Calculated properties

We ran DFT-LDA on ordered Pt3Al0.5Ga0.5 (space group No. 225) (superlattice with a 1 + 1 repeat) and found that its calculated band gap is 0.0 eV.